DFT results

Task: estimate the r²SCAN (VASP, four layers) result for O on Cu(111) under +0.5% strain.
Answer: O adsorption energy at 1/4 ML coverage -1.73 eV and differential Ead of O (θ from 1/4 to 1/2 ML) -0.38 eV

Q: What does the mean of r²SCAN and BEEF-vdW give for oxygen chemisorbed on a one-atom-thick iron overlayer on the (0001) face of cobalt at +2 percent strain?
A: The O adsorption energy at 1/4 ML coverage is -3.68 eV and the adsorption-induced work-function shift ΔΦ at θ = 1/4 ML is 0.67 eV.

Q: What does r²SCAN (VASP, relaxed, arrangements: 6) give for Te hopping along O-Si⁴⁺-O in amorphous SiO2, model C (around 38: Si-O-Si 127° and 138°)?
A: The hop reaction energy (EFS − EIS) is -1.97 eV.

Task: estimate the LDA (CP2K, on a learned potential's structure) result for the Ru grain boundary on (101̄1) with interstitial hole 1 occupied by O.
Answer: grain boundary specific resistivity 0.803 fΩ m²

Q: What does HSE06 (our DFT code, free layers: 2, layers: 4, spin orbit: False) give for an oxygen adlayer on Ir(111)?
A: The O adsorption energy at 1/4 ML coverage is -1.89 eV.

Task: estimate the r²SCAN (CP2K, on a learned potential's structure, mesh ang: 28, transmission mesh ang: 130) result for the Ru grain boundary on (202̄3) with interstitial hole 2 occupied by S.
Answer: grain boundary specific resistivity 0.781 fΩ m²

Q: What does r2SCAN meta-GGA give for B_Si at the a-Ti₀.₃₃(Si,Ge)0.67/Si₀.₅Ge₀.₅ contact (sample 4, plane 1, site 3, neighbors: 2 Ti, 2 Ge, 2 Si)?
A: The dopant-induced volume change is -9.79 Å3, the residual energy after dopant removal is 0.00046 eV and the unrecovered volume change after removing the dopant (magnitude) is 0.082 Å3.

Task: estimate the HSE06 + SOC result for phosphorus incorporated in the film on the silicon site surrounded by 7 titanium and 1 silicon atoms (site 8) in sample 1 of silicon contacted with amorphous Ti₀.₅₀Si₀.₅₀.
Answer: E_seg relative to the bulk -1.78 eV and electron Schottky barrier shift ΔφBn 0.028 eV

Task: estimate the RPA (VASP, cutoff ev: 550, free layers: 2, layers: 4) result for O/W/Mo/W(110) at +1% strain.
Answer: incremental adsorption energy of O from 1/2 to 1 ML coverage -3.69 eV

Q: What does r²SCAN (CP2K, on a learned potential's structure, mesh ang: 44, transmission mesh ang: 220) give for a Σ5(210) CSL boundary in Rh decorated with O at interstice no. 1?
A: The grain boundary specific resistivity is 0.772 fΩ m².

Task: estimate the HSE06 + SOC result for the In-for-Ge substitution in the amorphous layer of the Ti₀.₅₀(Si,Ge)0.50/Si₀.₅Ge₀.₅ junction (wide sample 4, site 15, local environment: 5 Ti, 2 Ge, 2 Si).
Answer: E_seg relative to the bulk -0.7 eV and electron Schottky barrier shift ΔφBn 0.013 eV

Q: What does r²SCAN (our DFT code, four layers) give for O/Cu/Ir/Cu(111) at +2% strain (remark: a layer is far from its own lattice)?
A: The O adsorption energy at 1/4 ML coverage is -2.28 eV and the differential Ead of O (θ from 1/4 to 1/2 ML) is -0.57 eV.